We ran ωB97M-V//ωB97X-D3(BJ) on gaseous Ge(SiH3)3 (name: tris(silyl)germanium) and found that its Ge-centred 4p character of the orbital holding the additional electron in the structurally relaxed anion is 56 %, its Ge-centred 4s character of the orbital holding the additional electron in the structurally relaxed anion is 18 %, its H-centred 1s character of the orbital holding the additional electron in the structurally relaxed anion is 13 %, its Si-centred 3p character of the orbital holding the additional electron in the structurally relaxed anion is 9 % and its root-mean-square radius of the excess electron's orbital at the optimized anion geometry is 2.1 Å.

We ran ωB97M-V//ωB97X-D3(BJ) on gaseous Ge(OEt)2 (name: diethoxogermanium) and found that its Ge-centred 4p character of the orbital holding the additional electron in the structurally relaxed anion is 89 %, its O-centred 2p character of the orbital holding the additional electron in the structurally relaxed anion is 6 % and its root-mean-square radius of the excess electron's orbital at the optimized anion geometry is 2.1 Å.

When gaseous GeCl(NH2)3 (name: triaminochlorogermane) is calculated with ωB97M-V//ωB97X-D3(BJ), the Ge-centred 4p character of the orbital holding the additional electron in the structurally relaxed anion is 28 %, the Ge-centred 4s character of the orbital holding the additional electron in the structurally relaxed anion is 23 %, the N-centred 2p character of the orbital holding the additional electron in the structurally relaxed anion is 21 %, the Cl-centred 3p character of the orbital holding the additional electron in the structurally relaxed anion is 17 %, the H-centred 1s character of the orbital holding the additional electron in the structurally relaxed anion is 4 % and the fraction of the relaxed anion's excess-electron orbital outside the occupied free-atom shells is 5 %.

We ran ωB97M-V//ωB97X-D3(BJ) on gaseous GeH(OMe)2 (name: hydridodimethoxogermanium) and found that its Ge-centred 4p character of the orbital holding the additional electron in the structurally relaxed anion is 47 %, its Ge-centred 4s character of the orbital holding the additional electron in the structurally relaxed anion is 20 %, its O-centred 2p character of the orbital holding the additional electron in the structurally relaxed anion is 15 %, its H-centred 1s character of the orbital holding the additional electron in the structurally relaxed anion is 13 % and its root-mean-square radius of the excess electron's orbital at the optimized anion geometry is 1.8 Å.

We ran ωB97M-V//ωB97X-D3(BJ) on gaseous GeF(NH2)3 (name: triaminofluorogermane) (remark: the ion is at best metastable) and found that its Ge-centred 4p character of the orbital holding the additional electron in the structurally relaxed anion is 30 %, its Ge-centred 4s character of the orbital holding the additional electron in the structurally relaxed anion is 23 %, its N-centred 2p character of the orbital holding the additional electron in the structurally relaxed anion is 22 %, its F-centred 2p character of the orbital holding the additional electron in the structurally relaxed anion is 9 %, its H-centred 1s character of the orbital holding the additional electron in the structurally relaxed anion is 6 % and its fraction of the relaxed anion's excess-electron orbital outside the occupied free-atom shells is 7 %.

When gaseous GeMe3 (name: trimethylgermanium) is calculated with ωB97M-V//ωB97X-D3(BJ), the Ge-centred 4p character of the orbital holding the additional electron in the structurally relaxed anion is 56 %, the Ge-centred 4s character of the orbital holding the additional electron in the structurally relaxed anion is 20 %, the C-centred 2p character of the orbital holding the additional electron in the structurally relaxed anion is 11 %, the H-centred 1s character of the orbital holding the additional electron in the structurally relaxed anion is 8 % and the root-mean-square radius of the excess electron's orbital at the optimized anion geometry is 2.0 Å.

When gaseous GeMe(CF3) (name: methyl(trifluoromethyl)germanium) is calculated with ωB97M-V//ωB97X-D3(BJ), the Ge-centred 4p character of the orbital holding the additional electron in the structurally relaxed anion is 92 % and the root-mean-square radius of the excess electron's orbital at the optimized anion geometry is 1.9 Å.

When gaseous GeH(OMe) (name: hydrido(methoxo)germanium) is calculated with ωB97M-V//ωB97X-D3(BJ), the Ge-centred 4p character of the orbital holding the additional electron in the structurally relaxed anion is 91 %, the O-centred 2p character of the orbital holding the additional electron in the structurally relaxed anion is 6 % and the root-mean-square radius of the excess electron's orbital at the optimized anion geometry is 2.1 Å.